Computed values

| Crystal | System | Functional | Remark | Result |
|---|---|---|---|---|
| MoCl₂ on the (110) surface of molybdenum precovered with 7.1 nitrogen atoms per nm² | 1.12 nm² cell | rev-vdW-DF2 | this method missed its lab check on clean surfaces; the layer rearranges into a higher form than its reference, and a lower one may exist | formation energy referenced to solid Mo and gas-phase HCl and H₂ -2.27 eV; change in adsorption energy relative to the clean surface (positive = weaker binding) 0.65 eV |
| BH₂ on the (0001) surface of ruthenium precovered with 5.9 chlorine atoms per nm² | 1.02 nm² cell | RPBE//rev-vdW-DF2 | the same calculation in rev-vdW-DF2 missed its lab check on clean surfaces | ΔE_form (ref. BH₃(g) and H₂(g)) -1.53 eV; change in adsorption energy relative to the clean surface (positive = weaker binding) 0.24 eV |
| RhO(Me-amd)(ads) on Rh(111) | Me-amd: N,N'-dimethylacetamidinate | optB88-vdW//rev-vdW-DF2 | the same calculation in rev-vdW-DF2 missed its lab check | E_form (ref. Rh(s), CH₄(g), NH₃(g), H₂O(g), H₂(g)) 4.30 eV |
| cyclo[C(CH3)(NCH3)N(CH3)Si] adsorbed on Ir(111) | - | RPBE//rev-vdW-DF2 | the same calculation in rev-vdW-DF2 missed its lab check | energy of formation from CH₄(g), NH₃(g), SiH₄(g) and H₂(g) 4.35 eV |
| F interstitial in low-density amorphous InGaZnO₄ (4.75 g/cm³) | at a site where it rests at charge -1 as a fluoride ion, with F bonded to Ga at 2.05 Å, In at 2.24 Å, In at 2.31 Å, Fermi level at the conduction band minimum, against ½F2 | HSE06 | a learned potential made the glass; not checked against measurements; one site in one model | E^f (q = -1) -3.27 eV |